{"compound": "sphalerite (ZnS)", "system": "Pt_Zn", "method": "r²SCAN", "QTAIM charge of the Pt atom with the defect in the 0 charge state [e]": 0.29, "QTAIM charge of the Pt atom with the defect in the -1 charge state [e]": 0.06, "QTAIM charge of the Pt atom with the defect in the -2 charge state [e]": -0.25}